compound & symmetry & case & functional & elastic strain energy [meV per atom] & average in-plane stress (tensile positive) [GPa] \\
\hline
strontium titanium oxide (Sr$_4$Ti$_3$O$_{10}$) & #139 & under biaxial strain of +0.5% in the (001) plane & r²SCAN & 0.645 & 1.621 \\